crystal, symmetry, system, theory, remark, result
Ti2Cu3Al intermetallic, P63/mmc, "neutral antisite Al on the Ti sublattice (AlTi), 36-atom supercell, elemental reference states", r²SCAN, -, defect formation energy 0.11 eV
cinnabar CdTe, P3121, "Sc incorporated on the Cd sublattice (ScCd), 1 in every 12 substituted", r²SCAN, "doubtful: a missing or small moment may come from starting with too little spin, or none", calculated gap between filled and empty levels 0.000 eV
(010) ordered CdS0.6Se0.2Te0.2 surface, Imm2, 4.3 Å thin film, HISS, -, electron affinity 3.33 eV
NbVO5 (niobium vanadium oxide), P21/m, "(010) surface plane, 5.5 Å thin film", MACE-MPA-0 (machine-learned potential), -, surface energy 0.47 J/m²
ordered Hg0.75Zn0.25Te, Amm2, "neutral vacant Zn site (VZn), 32-site supercell", r²SCAN, -, mean outward shift of the defect site's first shell of neighbours -0.107 Å; largest shift of a host atom 0.207 Å
ordered W0.5Mo0.5S0.5Se1.5, Pmc21, "two-dimensional crystal, 1L", rVV10, doubtful, electron affinity 4.13 eV
Rb2NbCl6 (rubidium niobium chloride), Fm-3m, "(111) surface plane, 17.2 Å thin film", r²SCAN, -, surface energy 0.09 J/m²
YGa2Sb (yttrium gallium antimonide), P4/mmm, "Bi incorporated on the Sb sublattice (BiSb), 1 in every 8 substituted", HSE, -, substitution energy 0.37 eV
ZrGa2Al intermetallic, I-4m2, "(100) surface plane, 7.7 Å thin film", HISS, -, work function 4.40 eV
Cu4GaTe5, Cm, -, r2SCAN+SOC, -, density of states within about 0.4 eV of the Fermi level 0.508 states/eV per atom
TaCo2Al5 intermetallic, P2/m, -, SevenNet-0 (machine-learned potential), -, volume 14.1 Å³ per atom
(101) Mo4BSi surface, P4/mcc, 7.4 Å thin film, optPBE-vdW, -, work function 4.47 eV
Pd2AgZn6 intermetallic, P-62m, "(10-10) surface plane, 19.2 Å thin film", vdW-DF-C09, -, density of states within about 0.2 eV of the Fermi level 0.319 states/eV per atom
MnFe3Co intermetallic, Imm2, "(100) surface plane, 4.8 Å thin film", HISS, doubtful: it includes the strain energy of another functional's geometry, surface energy 1.09 J/m²
Cd4S3Te, Cm, -, HSE, doubtful, hole mass (harmonic mean over directions) 0.378 m_e
Ca2NiZn7 intermetallic, P-4m2, "neutral vacant Ca site (VCa), 30-site supercell", HSE, -, density of states within about 0.4 eV of the Fermi level 0.359 states/eV per atom
Y7Rh3 intermetallic, P63mc, -, HSE, -, density of states within about 0.4 eV of the Fermi level 0.848 states/eV per atom
Mg2Ni3In intermetallic, P63/mmc, "neutral vacant In site (VIn), 36-site supercell", GGA-PBEsol, -, density of states within about 0.4 eV of the Fermi level 0.789 states/eV per atom
WPt2Ni2 intermetallic, C2/m, -, SevenNet-0 (machine-learned potential), doubtful: it relaxed to a cell whose proportions differ from the given one's by over 8%, lowest optical phonon at the zone centre (negative if imaginary) 98.29 cm⁻¹
Pd25Ge9, P-3, "Sn substituting for Ge (8-fold site), 1 in 9", HSE, -, substitution energy 0.11 eV
Ir3Cu4Al3, P2/m, "(100) surface, 16.9 Å film", HSE, -, density of states within about 0.2 eV of the Fermi level 0.352 states/eV per atom
MgBeSi2AsP3, P1, -, PET-OMAD-S (machine-learned potential), -, shear modulus (Hill average) 41.58 GPa; Young's modulus (Hill average) 106.3 GPa; highest zone-centre vibration of the computed cell 531.5 cm⁻¹; energy of mixing from MgBeSi2As4 and MgBeSi2P4 in the I-4 structure 1.669 meV/atom; Poisson's ratio (Hill average) 0.279; longitudinal speed of sound in a polycrystal 6.968 km/s
CaPbTi2O6, Amm2, "neutral O vacancy (site 1 of 4), 30-atom cell", HSE, -, calculated widest gap near the Fermi level 2.681 eV; calculated gap between filled and empty levels 0.943 eV
Ir7Rh3 intermetallic, C2/m, -, MACE-MPA-0 (machine-learned potential), without LO-TO splitting, top optical phonon 200 cm⁻¹
NiLiSO4F, P-1, "neutral vacant O site (VO) (site 2 of 4), 32-site supercell", PBEsol+DMFT, -, largest lasting moment of a d shell in the paramagnet 1.913 μB; largest instantaneous moment of a d shell 1.936 μB
SrTl3 intermetallic, -, "film, in (111) orientation,, ca. 8 Å thick, outermost strontium exchanged for lanthanum", OFR2, "doubtful: the k-mesh, or the interpolation on it, may be too coarse", density of states within about 0.2 eV of the Fermi level 0.705 states/eV per atom
ordered Mg0.4Cd0.6Se0.4Te0.6, Cm, -, GGA-PBEsol, -, calculated widest gap near the Fermi level 1.052 eV; calculated gap between filled and empty levels 1.052 eV
Sr2Ba2PBr5, Immm, -, GGA-PBEsol, -, energy of formation -2.06 eV per atom
LiBaGaP2 (lithium barium gallium phosphide), C2/m, "(100) surface plane, 5.4 Å thin film", r²SCAN, -, electron affinity 2.52 eV
CdCsN3O6, R3, "neutral N self-interstitial (N_i), 33-site supercell", HSE, -, largest shift of a host atom 1.017 Å
TaSi2 (tantalum silicide), P3112, -, r²SCAN, -, lattice constant a 4.778 Å; lattice constant c 6.559 Å
ordered CaCu2Si0.5Ge0.5, P-3m1, -, GGA-PBEsol, without LO-TO splitting, top optical phonon 330 cm⁻¹